[rVV10] VSb2Se4 (P-1), molybdenum at the vanadium position (Mo_V) (site 1 of 2), 1 in 4: ΔE_sub = 1.61 eV
[rev-vdW-DF2] TiMoS3Te (P3m1), In substituting for Mo (next to 6 S), 1 in 6: ΔE_sub = 3.64 eV